Computed values

[r²SCAN] zinc-blende GaAs, Zn diffusing interstitially, path: the lowest for long-range travel, charge +2: activation barrier for hopping = 0.44 eV
[HSE06 + Boltzmann transport with a constant relaxation time] Nb2B3 (space group Cmcm, no. 63), r2SCAN structure, axes c < a < b (remark: the same calculation in r2SCAN missed its lab check on Hall coefficients for a constant mean free path): ordinary R_H at 295 K (H ∥ a, low-field limit, negative if electron-like) = -0.980 ×10⁻¹⁰ m³/C, ordinary Hall effect (OHE) coefficient in a weak b-axis magnetic field at 295 K (negative for electrons) = -0.751 ×10⁻¹⁰ m³/C, 295 K low-field ordinary Hall coefficient (B along c, electrons negative, holes positive) = -2.33 ×10⁻¹⁰ m³/C, ordinary Hall coefficient R_0 in the weak-field limit at 295 K, averaged over directions (negative for electron-like carriers) = -1.35 ×10⁻¹⁰ m³/C
[r2SCAN with HSE06 band edges] rutile GeO2 (space group P4_2/mnm, no. 136), Cl-on-O substitution (Cl_O) (remark: a further charge may be stable; this method missed its lab check): maximum stable charge state, q_max = 1 e, lowest stable charge state = 0.00 e
[harmonic transition-state theory on optB88-vdW//rev-vdW-DF2] dissociation of Al(N(CH3)2)Cl2* into Al(N(CH3)2)Cl* and Cl* on Al-terminated γ-TiAl(110) (remark: the same calculation in rev-vdW-DF2 missed its lab check on barriers): log10 k_f(200 °C) in s⁻¹ = 10.1, log10 k_f(300 °C) in s⁻¹ = 10.6, log10 k_f(400 °C) in s⁻¹ = 10.9, base-10 logarithm of the per-site reverse rate constant in s⁻¹ at 300 °C and unit coverages = 11.9, reactive sticking coefficient at 300 °C (log10) = 0.0